Simulation summary

DFT (PBEsol) gives the (110) surface plane of Ca₂MgSr₂ (I4/mmm) (14.7 Å thick film) a work function of 2.8 eV.

DFT-LDA predicts that the (111) surface plane of GaTi₃ (Pm-3m) (9.2 Å thick film) has an average DOS within approximately ±0.2 eV of the Fermi level of 1.567 states/eV per atom.

r2SCAN+D3(BJ) predicts that the (100) surface plane of stishovite (O₂Si) (P4₂/mnm) (8.4 Å thick film) has an E_vac − E_CBM of 3.4 eV. Experiment gives O2Si (amorphous) an electron affinity of 0.9 eV (300 K, approximate).

HSE06 hybrid DFT predicts that V_{Ru}⁰ (site 2 of 2) in Ru (R-3m) (36-site supercell) has an average DOS within approximately ±0.4 eV of the Fermi level of 0.719 states/eV per atom.

rVV10 gives W_{Ta} (site 1 of 3) in C₇Ta₆V (R-3m) (dopant: W, 16.7%) an average DOS within approximately ±0.4 eV of the Fermi level of 0.383 states/eV per atom.

DFT-LDA predicts that a neutral Ca vacancy in Ca2Cu7Al3 (P2/m) (24-atom cell) has an average DOS within approximately ±0.4 eV of the Fermi level of 0.436 states/eV per atom.

r2SCAN meta-GGA gives In substituting for Ge (site 1 of 3) in SnGe7 (R3) (1 in 28) an average DOS within approximately ±0.4 eV of the Fermi level of 0.200 states/eV per atom.

r2SCAN+rVV10 gives Cu_{Ni} (next to 8 Al, 4 Ir, 1 Ni and 1 Pt) in Al₄IrNi₂Pt (Cm) (1/8 substitution) a substitution energy of 0.7 eV.

r2SCAN meta-GGA gives a 2D form of Cl₆Mg₂Mn (C2/m) (layer count 1) an E_vac − E_CBM of 3.8 eV.

HSE06 hybrid DFT predicts that DyHg (Pm-3m) has a magnetic moment of 2.5 μB/atom.

mBEEF predicts that the (100) surface of InGaWO6 (P-421m) (9.4 Å film) (remark: doubtful: it includes the strain energy of another functional's geometry) has a surface formation energy of 0.8 J/m2.

r2SCAN+rVV10 predicts that Ru substituting for Be in BeTe (F-43m) (1 in 27) has a total magnetization of the cell of 2 μ_B and a largest single-site spin moment (m_max) of 1.367 μ_B.